Calculated properties

| Crystal | Symmetry | Case | Method | Remark | Enthalpy of formation [eV/atom] |
|---|---|---|---|---|---|
| Sr2Cu2HfSe5 | C2/m | - | optPBE-vdW | doubtful: it includes the strain energy of another functional's geometry | -1.29 |
| Hf5Fe4Zn | P4/mmm | - | HSE | doubtful: it includes the strain energy of another functional's geometry | 0.05 |
| ordered AlAs0.5Sb0.5 | Pm | - | GGA-PBEsol | - | -0.24 |
| TaWMo2Ge4Si4 | Imm2 | - | r²SCAN | - | -0.19 |
| Ta3In2Se6 | R32 | - | r²SCAN | doubtful: it includes the strain energy of another functional's geometry | -0.78 |
| SrMg4 | I4/m | - | OFR2 | doubtful: it includes the strain energy of another functional's geometry | 0.00 |
| V5InB2 | Immm | - | AM05 | doubtful: it includes the strain energy of another functional's geometry | -0.18 |
| Sc2W2C3 | C2/m | - | HSE | doubtful: it includes the strain energy of another functional's geometry | -0.50 |
| Zn2GeO4 | R-3 | - | optB88-vdW | doubtful: it includes the strain energy of another functional's geometry | -1.68 |
| SrLa2P | R3m | - | r2SCAN-L | doubtful: it includes the strain energy of another functional's geometry | -0.80 |
| ordered Cd0.6Zn0.4S0.4Te0.6 | Imm2 | - | PET-OMAD-S (machine-learned potential) | - | -0.47 |
| LaAg2Al2 | P4/nmm | - | GGA-PBEsol | - | -0.38 |
| Bi2In2Sb2Te9 | Cm | - | HSE06+D3(BJ) | doubtful: it includes the strain energy of another functional's geometry | -0.22 |
| In3Cu2Co2Sb3 | P3m1 | - | BEEF-vdW | doubtful: it includes the strain energy of another functional's geometry | 0.08 |
| MgPd8 | I4/mmm | - | r2SCAN+SOC | doubtful: it includes the strain energy of another functional's geometry | -0.23 |
| ScHfIrCo | F-43m | - | r²SCAN | - | -0.81 |
| Hf2ZrN | Cmmm | - | GGA-PBEsol | - | -1.02 |
| Sc2Pd2Sn | R-3m | - | MACE-MPA-0 (machine-learned potential) | - | -0.82 |
| PdF4 (palladium tetrafluoride) | Cmce | atomically thin sheet, 1 layer thick | HSE06+D3(BJ) | doubtful: it includes the strain energy of another functional's geometry | -1.00 |
| TaSe2 | Cmce | - | TM | doubtful: it includes the strain energy of another functional's geometry | -0.84 |
| ScSbSeTe2 | C2/m | - | r2SCAN+D3(BJ)+SOC | doubtful: it includes the strain energy of another functional's geometry | -0.93 |
| MgZr3Ti2 | P4/mmm | - | SevenNet-l3i5 (machine-learned potential) | - | 0.00 |
| Ba4Zn3F14 | P-62m | - | r²SCAN | - | -3.52 |
| 6H-BaRuO3 | P63/mmc | - | mBEEF | doubtful: it includes the strain energy of another functional's geometry | -2.02 |